According to HSE06 + spin-orbit coupling, Au1 In1 Se3 Sn1 (#63) has an intrinsic carrier concentration ni at T = 300 K of 8.7e+13 cm^-3, an intrinsic carrier concentration ni at T = 600 K of 1.2e+17 cm^-3 and an intrinsic carrier concentration ni at T = 900 K of 1.8e+18 cm^-3.

According to DFT-r2SCAN, Zn2(SeO4)(TeO3) (P21) has a largest linear electro-optic coefficient of 3.99 pm/V, a (n³r)_max of 27.6 pm/V and a largest electro-optic n³r normalised to the permittivity along the field of 2.49 pm/V.

At the DFT-r2SCAN level, Ba2TeO5 (C2) (remark: signs depend on the cell's orientation) shows a purely electronic Pockels coefficient r22 of -0.45 pm/V, a purely electronic Pockels coefficient r63 of -0.25 pm/V, a purely electronic Pockels coefficient r52 of -0.23 pm/V, a purely electronic Pockels coefficient r41 of -0.25 pm/V, a purely electronic Pockels coefficient r32 of -0.24 pm/V and a purely electronic Pockels coefficient r43 of -0.25 pm/V.

According to r2SCAN+rVV10, germanium(II) oxide (GeO) (#31) (at a temperature of 600 K) has a frequency at 50% cumulative lattice thermal conductivity for 100 nm grains of 77 cm-1 and a frequency at 90% cumulative lattice thermal conductivity for 100 nm grains of 226 cm-1.

At the DFT-HSE06 level, F3 O1 Ru1 (#19) shows a high-frequency dielectric constant ε∞ of 6.30, an index of refraction of 2.51, a birefringence Δn of 1.359, a reflectance in the transparent region below the gap of 0.185 and an αe of 9.19 Å³ per formula unit.

According to r2SCAN+U, Ga1 Ni2 O6 Sb1 (#146) has a calculated band-gap energy of 2.21 eV.

According to r2SCAN + spin-orbit coupling, Cu2 Se5 Te2 (#12) (remark: The undoped crystal's own electrons and holes change the coefficient by 10 μV/K or more up to 10²¹ per cm³ at 300 K, up to 10²¹ at 600 K and up to 10²¹ at 900 K, and the second set's often at heavier doping and lower temperature too. Those values hang on the overlap, and on giving electrons and holes the same relaxation time. r2SCAN can close a real gap) has a Seebeck coefficient α at 300 K without doping of 19 uV/K, a Seebeck coefficient α at 600 K without doping of 15 uV/K and a Seebeck coefficient α at 900 K without doping of 12 uV/K.

According to DFT-r2SCAN, La1 N5 Si3 (#19) has a high-frequency dielectric constant ε∞ of 4.98, a lattice contribution to the permittivity ε_latt of 9.49, an index of refraction of 2.23, a birefringence Δn of 0.014, a reflectance in the transparent region below the gap of 0.145 and an αe of 14.5 Å³ per formula unit.

At the HSE06 + spin-orbit coupling level, mobile holes (h⁺) in calcium pyrotantalate (Ca2Ta2O7) (#12) shows an absolute Seebeck coefficient S(T = 600 K) at doping level N = 1e+18 cm⁻³ of 795 uV/K, an absolute Seebeck coefficient S(T = 600 K) at doping level N = 1e+19 cm⁻³ of 597 uV/K, an absolute Seebeck coefficient S(T = 600 K) at doping level N = 1e+20 cm⁻³ of 401 uV/K and an absolute Seebeck coefficient S(T = 600 K) at doping level N = 1e+21 cm⁻³ of 219 uV/K.

According to r2SCAN+rVV10, ScOBr (Pmmn) (at 300 K) has a median speed of heat-carrying phonons along the highest-κ direction of 2.8 km s⁻¹ and a median lifetime of heat-carrying phonons along the direction of highest thermal conductivity of 2.4 ps.

According to HSE06 + spin-orbit coupling, Ca1 Cu1 La1 S1 Se2 (#63) has a thermoelectric power of the undoped crystal at 900 K with density-of-states scattering of -862 uV/K.

According to r2SCAN and r2SCAN+rVV10, ordered W0.5Mo0.5Te0.5Se1.5 (#187) has a highest LO frequency of the IR-active modes of 350 cm-1.

According to HSE06 + spin-orbit coupling, free carriers (electrons) in Al2 Ge1 S1 (#122) has an absolute Seebeck coefficient S(T = 300 K) at doping level N = 1e+18 cm⁻³ of -417 uV/K, an absolute Seebeck coefficient S(T = 300 K) at doping level N = 1e+19 cm⁻³ of -228 uV/K, an absolute Seebeck coefficient S(T = 300 K) at doping level N = 1e+20 cm⁻³ of -86 uV/K and an absolute Seebeck coefficient S(T = 300 K) at doping level N = 1e+21 cm⁻³ of -26 uV/K.

At the DFT-r2SCAN level, Be2 K2 O11 Si3 Zn2 (#74) shows an averaged K self-IFC of 44 N/m, an averaged Zn self-IFC of 185 N/m, an averaged Be self-IFC of 251 N/m, an averaged Si self-IFC of 766 N/m and an averaged O self-IFC of 327 N/m.

According to HSE06 + spin-orbit coupling, free carriers (electrons) in Au1 Ge2 S2 (#12) has an absolute Seebeck coefficient S(T = 900 K) at doping level N = 1e+18 cm⁻³ of 23 uV/K, an absolute Seebeck coefficient S(T = 900 K) at doping level N = 1e+19 cm⁻³ of 23 uV/K, an absolute Seebeck coefficient S(T = 900 K) at doping level N = 1e+20 cm⁻³ of 23 uV/K and an absolute Seebeck coefficient S(T = 900 K) at doping level N = 1e+21 cm⁻³ of 12 uV/K.

At the DFT-r2SCAN level, Zn2SiO4 (I-42m) (at 300 K) shows an a-axis phonon thermal conductivity κph of 18 W/(m K), a b-direction phonon thermal conductivity kph of 18 W/(m K) and a lattice thermal conductivity along [001] of 24 W/(m K).

According to DFT-r2SCAN, Cu2 O5 Y2 (#33) has a root-mean-square displacement of Y along one axis at 0 K of 0.036 Å, a root-mean-square displacement of Cu along one axis at 0 K of 0.041 Å and a root-mean-square displacement of O along one axis at 0 K of 0.055 Å.

According to HSE06 + spin-orbit coupling, holes in Sr2GaGeN (P21/m) has an absolute Seebeck coefficient S(T = 300 K) at doping level N = 1e+18 cm⁻³ of 417 uV/K, an absolute Seebeck coefficient S(T = 300 K) at doping level N = 1e+19 cm⁻³ of 227 uV/K, an absolute Seebeck coefficient S(T = 300 K) at doping level N = 1e+20 cm⁻³ of 86 uV/K and an absolute Seebeck coefficient S(T = 300 K) at doping level N = 1e+21 cm⁻³ of 15 uV/K.

At the r2SCAN+U and HSE06 level, Cr1 N1 O5 Ta2 (#31) shows a high-frequency dielectric constant ε∞ of 5.61, a lattice contribution to the permittivity ε_latt of 27.2, an index of refraction of 2.37, a birefringence Δn of 0.277, a reflectance in the transparent region below the gap of 0.165 and an αe of 14.6 Å³ per formula unit.

According to r2SCAN+U and HSE06, Sr2CoWO6 (P21/c) has a highest LO frequency of the IR-active modes of 758 cm-1.

According to DFT-r2SCAN, KNaPrTaO5 (P4/nmm) (remark: 4f levels left out) has an energy above the hull (EAH) of 0.0 meV/atom, a ρ of 5.60 g/cm^3 and a SOC-corrected formation energy of -2.944 eV per atom.

According to r2SCAN+rVV10, Cs2UO2Cl4 (C2/m) has an rms displacement of Cs along the a axis at 298 K of 0.151 Å, a u_rms(Cs) along b at 298 K of 0.186 Å, a root-mean-square displacement of cesium along the c axis at 298 K of 0.159 Å, an rms displacement of U along the a axis at 298 K of 0.130 Å, a u_rms(U) along b at 298 K of 0.142 Å and a root-mean-square displacement of uranium along the c axis at 298 K of 0.136 Å.

At the r2SCAN + spin-orbit coupling level, Ge2 S2 Te1 (#9) shows an intrinsic thermopower along the most conductive direction at 900 K of -120 uV/K, a Seebeck coeff. (intrinsic, 2nd most conductive direction, 900 K) of 251 uV/K and a 900 K undoped thermopower along the axis of third-highest σ of -342 uV/K.

At the DFT-r2SCAN level, Lu4Hf3O12 (P-1) shows a highest LO frequency of the IR-active modes of 716 cm-1.

According to DFT-r2SCAN, Al1 C1 O1 Y1 (#186) has a largest linear electro-optic coefficient of 8.44 pm/V, a (n³r)_max of 111 pm/V and a largest electro-optic n³r normalised to the permittivity along the field of 7.58 pm/V.

At the r2SCAN+rVV10 level, Cd3 Se1 Te2 (#9) shows a vibrational free energy at 50 K of 18 meV/atom, a vibrational free energy at 100 K of 10 meV/atom, a vibrational free energy at 200 K of -21 meV/atom, a vibrational free energy at 298 K of -63 meV/atom, a vibrational free energy at 600 K of -238 meV/atom and a vibrational free energy at 1000 K of -529 meV/atom.

At the DFT-r2SCAN level, neodymium tetraboride (NdB4) (#127) shows a maximum phonon frequency of 1113 cm-1, an average phonon wavenumber of 543 cm-1, a Debye temp. (from avg. phonon frequency) of 1042 K, a maximum phonon gap width Δω_max of 96 cm-1, a zero-point energy correction of 101.0 meV/atom and a mass-specific isochoric heat capacity at 298 K of 0.390 kJ/(kg K).

At the DFT-r2SCAN level, Cs2 F4 Hg1 (#139) shows a vibrational free energy at 50 K of 23 meV/atom, a vibrational free energy at 100 K of 15 meV/atom, a vibrational free energy at 200 K of -13 meV/atom, a vibrational free energy at 298 K of -53 meV/atom, a vibrational free energy at 600 K of -218 meV/atom and a vibrational free energy at 1000 K of -496 meV/atom.

At the r2SCAN+U level, double perovskite Sr2ErMoO6 shows a vibrational free energy at 50 K of 55 meV/atom, a vibrational free energy at 100 K of 53 meV/atom, a vibrational free energy at 200 K of 41 meV/atom, a vibrational free energy at 298 K of 20 meV/atom, a vibrational free energy at 600 K of -81 meV/atom and a vibrational free energy at 1000 K of -273 meV/atom.

At the DFT-r2SCAN level, Ba1 O10 Sc2 Si3 (#11) shows a Fröhlich coupling constant α for holes of 8.00 and an effective LO phonon energy ħω_LO of 66 meV.

According to r2SCAN + spin-orbit coupling, Bi1 In2 S4 (#74) (remark: The undoped crystal's own electrons and holes change the coefficient by 10 μV/K or more up to 10²¹ per cm³ at 300 K, up to 10²¹ at 600 K and up to 10²¹ at 900 K, and the second set's often at heavier doping and lower temperature too. Those values, of which some even have their sign reversed, hang on the overlap, and on giving electrons and holes the same relaxation time. r2SCAN can close a real gap. HSE06 gives these bands no gap) has a ratio of electrical conductivity to relaxation time at 300 K without doping of 180 ×10¹⁸ per Ω m s, a ratio of electrical conductivity to relaxation time at 600 K without doping of 180 ×10¹⁸ per Ω m s and a ratio of electrical conductivity to relaxation time at 900 K without doping of 180 ×10¹⁸ per Ω m s.

According to r2SCAN+rVV10, 2H-MoS2 (P63/mmc) has a Δa/a (%) per 1% ΔV/V of 0.07 and a percent change in lattice parameter c per 1% change in volume of 0.85.